With rSCAN, we obtain for the (100) GaB<sub>2</sub>N<sub>3</sub> surface (space group Imm2) (6.8-Å-thick slab) an ionization potential of 6.00 eV.
Calculations on the (11-20) surface of MgGeN2 (space group R3m) (6.4 Å film) with r2SCAN yield an ionization potential of 5.23 eV.
Calculations on the (0001) surface of Na3As-type Rb3As (space group P63/mmc) (5.4 Å film) with LDA yield an ionization potential of 2.24 eV.
With HSE06@PBE, we obtain for the (110) AgO<sub>4</sub>I surface (space group I-42m) (7.4-Å-thick slab) an ionization potential of 7.89 eV.
Calculations on the (100) surface of ScPO4 (space group I-4) (8.6 Å film) with PBE yield an ionization potential of 6.78 eV.
With vdW-DF, we obtain for the (11-20) Al<sub>2</sub>NP surface (space group R3m) (8.7-Å-thick slab) an ionization potential of 5.07 eV.
With r2SCAN, we obtain for the (10-10) ordered Cd<sub>0.5</sub>Mg<sub>0.5</sub>O surface (space group R-3m) (4.5-Å-thick slab) an ionization potential of 4.52 eV.
With HSE06, we obtain for a two-dimensional structure of Sn<sub>2</sub>GeSe<sub>6</sub> (space group R-3) (1 layer thick) an ionization potential of 6.34 eV.
Calculations on a sheet of MgZnBr4 (space group P2/m) (1 layer) with PBE+D3(BJ) yield an ionization potential of 7.13 eV.
Calculations on a sheet of MoO3-II (space group P21/m) (1 layer) with vdW-DF-cx yield an ionization potential of 8.37 eV. In the lab, MoO3 (Pnma) shows an ionisation energy of 9.5 eV.
Calculations on a two-dimensional structure of HfSSe (space group C2/m) (layer count 3) with LDA yield an ionization potential of 5.86 eV.
With r2SCAN, we obtain for the (100) ordered InP<sub>0.4</sub>Sb<sub>0.6</sub> surface (space group Imm2) (8.9-Å-thick slab) an ionization potential of 5.03 eV.
With LDA, we obtain for a two-dimensional structure of ordered WS<sub>1.25</sub>Se<sub>0.75</sub> (space group Cm) (layer count 2) (remark: doubtful) an ionization potential of 4.84 eV.
With PBE, we obtain for the (010) GeSi<sub>2</sub>N<sub>4</sub> surface (space group P2<sub>1</sub>/m) (7.5-Å-thick slab) an ionization potential of 5.84 eV.
With PBE, we obtain for the (0001) Mg<sub>2</sub>Pt<sub>3</sub>O<sub>8</sub> surface (space group R-3m) (4.8-Å-thick slab) an ionization potential of 4.50 eV.
Calculations on the (10-10) MgLiP surface (space group P-62m) (11.3-Å-thick slab) with HSE06@PBE yield an ionization potential of 4.24 eV.
With WC, we obtain for the (010) Cd<sub>2</sub>Hg<sub>3</sub>ZnTe<sub>6</sub> surface (space group Cm) (6.7-Å-thick slab) an ionization potential of 5.21 eV.
Calculations on the (001) TlI surface (space group Fm-3m) (14.2-Å-thick slab) with SCAN yield an ionization potential of 5.67 eV. As measured, TlI (Cmcm) has an ionisation energy of 5.6 eV (photoelectric emission).
With rev-vdW-DF2, we obtain for a two-dimensional structure of CrOBr an ionization potential of 5.37 eV.
With LDA, we obtain for the (100) YZnAsO surface (space group P4/nmm) (4.0-Å-thick slab) an ionization potential of 4.46 eV.
With HSE06@PBE, we obtain for a two-dimensional structure of BiBr<sub>3</sub> (space group C2/m) (layer count 2) an ionization potential of 7.64 eV.
Calculations on a (110) film of GaN (about 8 Å thick, with B for the outermost Ga) with WC yield an ionization potential of 6.08 eV.
Calculations on a two-dimensional structure of MoO<sub>2</sub>Br<sub>2</sub> with LDA yield an ionization potential of 6.66 eV.
Calculations on the (100) alpha-cristobalite SiO<sub>2</sub> surface (space group P4<sub>1</sub>2<sub>1</sub>2) (5.0-Å-thick slab) with r2SCAN yield an ionization potential of 8.93 eV. As measured, SiO2 (amorphous) has an ionisation energy of 9.4 eV.